Computed values

At the DFT-LDA level, substitutional Sn on the Sb site in CuK$_{5}$Sb$_{2}$ [R$\bar{3}$m] ((0001) biaxial strain ε$_{∥}$ = +1.2% (ordered-cell indexing), 1 of 8 sublattice sites) (remark: doubtful: it includes the strain energy of another functional's geometry) shows a substitution energy E$_{sub}$ of 1.50 eV.
At the DFT (PBEsol) level, substitutional Al on the Mg site in Ni$_{3}$Mg$_{3}$As$_{4}$ [R3m] (site fraction 1/9) shows a substitution energy E$_{sub}$ of 0.66 eV.
At the RPBE level, substitutional Bi on the Mn site in MnMgSeTe [Pm] (site fraction 1/8) (remark: doubtful: it includes the strain energy of another functional's geometry) shows a substitution energy E$_{sub}$ of 1.36 eV.
At the DFT (PBEsol) level, substitutional O on the N site (site 2 of 5) in Ga$_{6}$N$_{5}$P [P3m1] (site fraction 1/15) shows a substitution energy E$_{sub}$ of -0.72 eV.
At the PBE+D3(BJ) level, substitutional Zr on the Ti site (site 2 of 2) in Ti$_{3}$LiS$_{6}$ [P$\bar{3}$m1] (site fraction 1/9) shows a substitution energy E$_{sub}$ of -0.43 eV.
At the DFT-LDA level, substitutional La on the Na site in Cu$_{2}$Na [Fd$\bar{3}$m] (site fraction 1/8) (remark: doubtful: it includes the strain energy of another functional's geometry) shows a substitution energy E$_{sub}$ of -0.77 eV.
At the r²SCAN+D3(BJ) level, substitutional Si on the N site (next to 4 In, 1 Sc and 1 Y) in InScYN$_{3}$ [I4mm] (site fraction 1/15) shows a substitution energy E$_{sub}$ of 4.57 eV.
At the PET-OMat-S (machine-learned potential) level, Si substituting for As (site 4 of 5) in Ga3Al2As5 [Cm] (1 in 15) shows a substitution energy E$_{sub}$ of 1.33 eV.
At the DFT (PBE) level, Sn substituting for P in NbP [I41md] (1 in 18) (remark: doubtful: it includes the strain energy of another functional's geometry) shows a substitution energy E$_{sub}$ of 3.61 eV.
At the PET-OMat-S (machine-learned potential) level, substitutional Sb on the Ge site in GeSi$_{2}$N$_{4}$ [Cc] (site fraction 1/4) shows a substitution energy E$_{sub}$ of 3.21 eV.
According to MACE-MPA-0 (machine-learned potential), substitutional Al on the Si site (site 4 of 5) in SnSi$_{5}$Ge$_{6}$ [Pm] (site fraction 1/10) has a substitution energy E$_{sub}$ of 0.10 eV.
At the PET-OMat-S (machine-learned potential) level, B substituting for C in Zr2CS MAX phase [P63/mmc] (1 in 8) shows a substitution energy E$_{sub}$ of 0.63 eV.
At the DFT (PBEsol) level, substitutional Y on the Zr site (4-fold site) in TiZr$_{2}$HfO$_{8}$ [I$\bar{4}$] (site fraction 1/8) shows a substitution energy E$_{sub}$ of 2.18 eV.
According to DFT (PBEsol), W substituting for V (next to 6 N) in RuVCN [P3m1] (1 in 8) has a substitution energy E$_{sub}$ of 1.39 eV.
According to DFT (PBEsol), As substituting for Si (site 4 of 4) in Si [P-1] (1 in 32) has a substitution energy E$_{sub}$ of 0.48 eV.
At the MACE-MPA-0 (machine-learned potential) level, Bi substituting for Mo in WMoSTe3 [P3m1] (1 in 4) (remark: doubtful: it includes the strain energy of another functional's geometry) shows a substitution energy E$_{sub}$ of 3.14 eV.
At the PET-OMat-S (machine-learned potential) level, substitutional Ta on the Zr site in Ti$_{5}$Zr [P$\bar{6}$m2] (site fraction 1/4) shows a substitution energy E$_{sub}$ of 0.12 eV.
At the PET-MAD-S 1.6 (machine-learned potential) level, Si substituting for Al (next to 8 Al and 4 Mg) in MgAl3 [Cmmm] (1 in 24) shows a substitution energy E$_{sub}$ of 0.44 eV.
According to DFT (PBEsol), Pb substituting for Ga in InGaAl2N4 [P-42m] (1 in 4) has a substitution energy E$_{sub}$ of 3.70 eV.
According to MACE-MPA-0 (machine-learned potential), substitutional S on the Se site (next to 1 Pt and 2 Ti) in PtTiSe$_{2}$Te$_{2}$ [Pm] (site fraction 1/8) (remark: doubtful: it includes the strain energy of another functional's geometry) has a substitution energy E$_{sub}$ of -0.15 eV.
According to PBE+D3(BJ), substitutional Sb on the Mo site (site 3 of 3) in Mo$_{3}$WS$_{7}$Te [P3m1] (site fraction 1/9) has a substitution energy E$_{sub}$ of 4.25 eV.
At the rev-vdW-DF2 level, substitutional Bi on the Te site in Mo$_{2}$S$_{3}$Te [P3m1] (site fraction 1/4) shows a substitution energy E$_{sub}$ of 1.18 eV.
At the DFT-LDA level, substitutional Se on the C site in hexagonal WC [P$\bar{6}$m2] (1-in-18 doping, with -3% equibiaxial strain parallel to (0001)) (remark: doubtful: it includes the strain energy of another functional's geometry) shows a substitution energy E$_{sub}$ of 4.88 eV.
According to SevenNet-0 (machine-learned potential), Cl substituting for Te (next to 1 Hf and 2 Ti) in HfTiSe2Te2 [Pm] (1 in 8) (remark: doubtful: it includes the strain energy of another functional's geometry) has a substitution energy E$_{sub}$ of -1.26 eV.
At the MACE-MPA-0 (machine-learned potential) level, substitutional B on the Ge site in Ge$_{2}$As$_{2}$Te$_{5}$ [P$\bar{3}$m1] (site fraction 1/8) (remark: doubtful: it includes the strain energy of another functional's geometry) shows a substitution energy E$_{sub}$ of 2.32 eV.
At the MACE-MPA-0 (machine-learned potential) level, substitutional P on the S site in wurtzite CdS [P6$_{3}$mc] (1-in-18 doping, with +0.75% equibiaxial strain parallel to (0001)) shows a substitution energy E$_{sub}$ of 1.36 eV.
According to DFT (PBEsol), substitutional Se on the S site (site 3 of 6) in HgCd$_{2}$S$_{3}$ [P3m1] (site fraction 1/18) has a substitution energy E$_{sub}$ of 0.11 eV.
According to DFT (PBE), substitutional Mg on the Au site (next to 4 Bi and 8 Pd) in BiIn$_{2}$Au$_{3}$Pd$_{6}$ [Fmmm] (site fraction 1/6) (remark: doubtful: it includes the strain energy of another functional's geometry) has a substitution energy E$_{sub}$ of -1.07 eV.
According to DFT (PBE), substitutional O on the N site (next to 2 Hf and 4 Ti) in TiHfN$_{2}$ [P4/mmm] (site fraction 1/16) (remark: doubtful: it includes the strain energy of another functional's geometry) has a substitution energy E$_{sub}$ of -1.63 eV.
At the DFT (PBEsol) level, P substituting for N (next to 2 Nb and 4 Ta) in Nb2TaCN2 [I4mm] (1 in 10) shows a substitution energy E$_{sub}$ of 2.75 eV.
At the r2SCAN meta-GGA level, substitutional Te on the S site (next to 3 Ta) in MoTaS$_{4}$ [P$\bar{6}$m2] (site fraction 1/16) (remark: doubtful: it includes the strain energy of another functional's geometry) shows a substitution energy E$_{sub}$ of 1.45 eV.
At the DFT (PBEsol) level, substitutional Ta on the W site (site 1 of 2) in WSiC$_{2}$ [P3m1] (site fraction 1/8) shows a substitution energy E$_{sub}$ of -0.87 eV.